According to WC, the CoFe(100) surface (Cmmm) (thickness t = 8.3 Å) has a magnetic moment of 2.20 μB/atom.

According to PBE+D3(BJ), a sheet of VSnSe4 (P2/m) (number of layers: 2) has a magnetic moment of 0.14 μB/atom.

At the r2SCAN level, GdCo3Ni2 (P6/mmm) shows a magnetic moment of 2.10 μB/atom.

At the PBEsol level, VNbO4 (I-4m2) shows a magnetic moment of 0.30 μB/atom.

At the r2SCAN level, ferrite (Fe) shows a magnetic moment of 2.59 μB/atom. In experiments on it, the saturation moment per atom is 2.22 μB (from saturation magnetisation).

According to PBE, the delta-FeSe(11-20) surface (thickness t = 5.7 Å) has a magnetic moment of 0.92 μB/atom.

According to PBEsol, MnFeNi2Pt4 (I4/mmm) has a magnetic moment of 1.18 μB/atom.

At the LDA level, the MnSe(10-10) surface (P63/mmc) (thickness t = 9.8 Å) (remark: not the ground state) shows a magnetic moment of 1.92 μB/atom.

At the LDA level, the L12 Ni3Fe(111) surface (thickness t = 6.1 Å) shows a magnetic moment of 1.21 μB/atom.

According to PBE, the CuNi(110) surface (P4/mmm) (thickness t = 7.0 Å) has a magnetic moment of 0.28 μB/atom.

According to r2SCAN, Fe3NiSb3As5 (Pm) has a magnetic moment of 0.18 μB/atom.

According to LDA, alpha-MnTe (P63/mmc) (remark: not the ground state) has a magnetic moment of 1.94 μB/atom.